Computed values

Within r2SCAN, Ba6Mg2MnSnMo2O18 [Immm] is found to have a formation energy of -2.74 eV/atom.
Within HSE06, BiVO3 [R3c] is found to have a computed least direct gap of 2.30 eV.
BaTh5N6 [C2/m] was studied in r2SCAN, where its volume equals 18.0 Å³/atom.
Nb4O5 [P4_2/nmc] was studied in r2SCAN+rVV10, where its density equals 7.07 g/cm³, its energy above competing phases equals -4 meV/atom and its cohesive energy equals 7.05 eV/atom.
Within r2SCAN, against HSE06's band edges, As on Se's site in LiPb3SiSe4I3 [P63] is found to have a defect's acceptor level, above the valence-band top of 0.94 eV, a defect's deepest level, from the nearer band edge of 0.94 eV and a defect's classical barrier to capture of 1.73 eV.
Within r2SCAN, LiCuGa2O4 [P-3m1] is found to have a volume of 9.8 Å³/atom.
Within r2SCAN, the (11-20) surface of Ta5N6 [P6_322] (slab: large) is found to have an adsorption energy of H by r2SCAN of -1.11 eV, an adsorption energy of N by r2SCAN of -1.92 eV and an adsorption energy of H less that of N by r2SCAN of 0.81 eV.
MnZr(BO3)2 [R-3] was studied in r2SCAN+U, where its shear modulus equals 67 GPa and its Young's modulus equals 174 GPa.
Within r2SCAN, SrCa3O4 [Pm-3m] is found to have a volume of 14.7 Å³/atom.
Within r2SCAN, Ca4SnAs4 [P-421c] is found to have a computed band gap of 1.02 eV.
Pb12HgZr11O36 [P1] was studied in HSE06, where its formation energy equals -2.32 eV/atom.
Within r2SCAN+rVV10, LiP3 [Pmn21] is found to have a density of 2.15 g/cm³ and a cohesive energy of 3.36 eV/atom.
Within r2SCAN+rVV10, Mg2SnS4 [Cmmm] is found to have a computed band gap of 1.59 eV. In the lab, Mg2SnS4 (orthorhombic, Pnma) shows a band gap of 2.05 eV (approximate).
Within r2SCAN, Mg2CoNiIr2 [Ama2] is found to have a volume of 14.5 Å³/atom.
Cs2LiMgAsTe [P2_1/m] was studied in r2SCAN+rVV10, where its density equals 4.30 g/cm³, its energy above competing phases equals 37 meV/atom and its cohesive energy equals 2.79 eV/atom.
Within r2SCAN, VMoN3 [Cmcm] is found to have a formation energy of -0.64 eV/atom.
Within r2SCAN, the (001) surface of RuSbAs [P2_1/c] is found to have an adsorption energy of whole H2 in r2SCAN of -0.61 eV.
Within r2SCAN, zeta′-Ag2Ga is found to have a bulk modulus of 97 GPa.
The (021) surface of Hg8Cd7PtO16 [P2_1/c] was studied in r2SCAN, where its surface energy equals 0.43 J/m2.
The (001) surface of Mg2TeS [Pnma] was studied in r2SCAN, where its surface energy equals 0.41 J/m2.
Sr3GeO5 [P4/ncc] was studied in HSE06, where its computed least direct gap equals 4.58 eV, its density equals 4.80 g/cm³ and its energy above competing phases equals 3 meV/atom.
Within HSE06, HfSe2S [P2_1/m] is found to have a computed least direct gap of 1.28 eV and a computed band gap with spin-orbit coupling of 1.03 eV.
Within r2SCAN, Ta8SeS [C2/m] is found to have a volume of 18.7 Å³/atom.
BiThO [P4/nmm] was studied in r2SCAN+rVV10, where its formation energy equals -2.33 eV/atom.